First-principles data

| Crystal | Case | Theory | Remark | Dissociation energy at 0 K [eV] |
|---|---|---|---|---|
| gas-phase dissociation TaCl5(thf) → TaCl5 + THF | thf: tetrahydrofuran | B2GP-PLYP-D3(BJ)//ωB97X-D3(BJ) | not checked against measurements | 1.24 |
| gas-phase dissociation BMe3(OH2) → BMe2(OH2) + CH3 | - | B2GP-PLYP-D3(BJ)//ωB97X-D3(BJ) | not checked against measurements | 4.19 |
| the gas-phase dissociation CoHF → CoF + H | - | CCSD(T)//ωB97X-D3(BJ) | not checked against measurements; a ground state's spin is unsure | 3.06 |
| cleavage of the BH₂–NH₂ bond in gas-phase BH₂(NH₂) | - | r²SCAN-D4//ωB97X-D3(BJ) | not checked against measurements | 5.78 |
| gas-phase dissociation RhMeCl → RhCl + CH3 | - | r²SCAN-D4//ωB97X-D3(BJ) | not checked against measurements | 2.21 |
| gas-phase dissociation GeCpMe3 → GeMe3 + Cp | - | r²SCAN-D4//ωB97X-D3(BJ) | not checked against measurements | 2.57 |
| reaction CuCl(NH₃)(g) → Cu(NH₃)(g) + Cl(g) | - | ωB97M-V//ωB97X-D3(BJ) | not checked against measurements | 5.00 |
| the gas-phase dissociation RhCp(N2) → Rh(N2) + Cp | - | B2GP-PLYP-D3(BJ)//ωB97X-D3(BJ) | not checked against measurements; a ground state's spin is unsure | 3.16 |